Calculated properties

With r2SCAN + Boltzmann transport, we obtain for the (100) face of face-centered cubic iridium with 0.25 monolayer of iridium adsorbed at random lattice positions (2-sample average, 118 Å² lateral cell) (remark: this method missed its lab check) a diffuse scattering fraction 1 - p (0 for specular scattering) of 0.714 and a (ρ − ρ_bulk)·d per surface of a thick film of 5.29 μΩ cm nm.
With LAK + Boltzmann transport, we obtain for body-centred cubic molybdenum (100) surface carrying one aluminum adatom per surface cell (surface cell area 159 Å²) (remark: the same calculation in r2SCAN missed its lab check; the bare face reconstructs in this cell) a diffuse scattering fraction 1 - p (0 for specular scattering) of 0.750, a (ρ − ρ_bulk)·d per surface of a thick film of 10.09 μΩ cm nm, a diffuse electron scattering cross section per defect of 18.6 Å² and a Δ(ρd) at 1 defect/nm², relative to the clean surface of 2.51 μΩ cm nm.
Calculations on the (111) face of face-centered cubic rhodium with 0.75 monolayer of rhodium adsorbed at random lattice positions (2-sample average, 100 Å² lateral cell) with LAK + Boltzmann transport (remark: the same calculation in r2SCAN missed its lab check) yield a diffuse scattering fraction 1 - p (0 for specular scattering) of 0.902 and a (ρ − ρ_bulk)·d per surface of a thick film of 4.67 μΩ cm nm.